r2SCAN run on Rh2NiAl4 (R-3m), neutral Ni interstitial, 28-atom cell, from the pure elements finished: defect formation energy = -1.08 eV
SevenNet-l3i5 (machine-learned potential) run on LiAgAl2Se4 (I-4), neutral Se vacancy, 32-atom cell, from the pure elements finished: defect formation energy = 3.44 eV
WC run on C2 N5 Ti7 (R-3m), phosphorus dopant on a nitrogen site (P_N) (site 3 of 3), doped with 20% phosphorus finished: mean density of states in a window of roughly ±0.4 eV centred on EF = 0.419 states/eV per atom
PBEsol run on Mg3Ga, (111) film, about 12 Å thick, with In for the outermost Ga finished: electron work function = 3.79 eV
LDA run on ScInAl2N4 (P3m1) finished: theoretical widest DOS gap near the Fermi level EF = 1.146 eV, theoretical occupied-unoccupied gap = 1.146 eV
HSE06 run on HfZr3Pd4Ge4 (Pm) finished: theoretical band gap Eg = 0.00 eV
HISS run on ordered SrZn2In0.5Al1.5 (P-4m2) finished: mean density of states in a window of roughly ±0.4 eV centred on EF = 0.312 states/eV per atom
PET-OMAD-S (machine-learned potential) run on Ba2 Cu1 Li1 Se6 Y2 (Pm) finished: isotropic shear modulus μ (Hill approximation) = 25.77 GPa, Young's modulus (Voigt–Reuss–Hill average) = 64.69 GPa, ω_max(Γ) of the simulation cell = 383.6 cm^-1, energy relative to the composition-weighted average of BaYCuSe3 and BaYLiSe3 in their P21/m forms = -3.641 meV/atom, ν_VRH = 0.255, longitudinal wave speed cL in a polycrystal = 3.878 km s⁻¹
PBEsol run on ordered Cd0.5Hg0.5S(100) slab (Pna2_1), 14.3 Å thick finished: ionization energy = 5.71 eV
HISS run on BaSr2RhO5 (Immm), Bi substituting for Rh, 1 in 4 finished: total spin magnetic moment of the cell = 2 Bohr magnetons, maximum site-projected spin moment = 0.716 Bohr magnetons
HSE06 run on stannite Cu2ZnGeS4, indium dopant on a zinc site (In_Zn), site fraction 1/5 (remark: doubtful: it includes the strain energy of another functional's geometry) finished: substitutional energy = 1.90 eV
LDA run on ordered Ga0.5Al0.5P0.5As0.5 (Pmm2), mercury dopant on an aluminum site (Hg_Al), site fraction 1/8 (remark: doubtful: it includes the strain energy of another functional's geometry) finished: substitutional energy = 1.95 eV
HSE06 run on As3 Ga5 In1 Sb3 (Pmm2), neutral missing gallium atom (V_Ga) (site 5 of 5), 24-site supercell finished: theoretical widest DOS gap near the Fermi level EF = 0.400 eV, theoretical occupied-unoccupied gap = 0.000 eV
HSE06 run on LaAuZnAs2 (P3m1), neutral As-on-Zn antisite, 45-atom cell, from the pure elements (remark: doubtful: it includes the strain energy of another functional's geometry) finished: defect formation energy = 2.15 eV
PBEsol run on In2Ga2N3As (R3m), Pb substituting for In (4-fold site), 1 in 8 finished: substitutional energy = 1.96 eV
HSE06 run on ordered Sn1.5Si0.5GeN4 (Cm) (remark: doubtful: two programs disagree under PBEsol) finished: E_form = 0.07 eV per atom